1. ZnMgO2 [Cm, monoclinic]: MACE-MPA-0 (machine-learned potential) formation enthalpy -2.16 eV/atom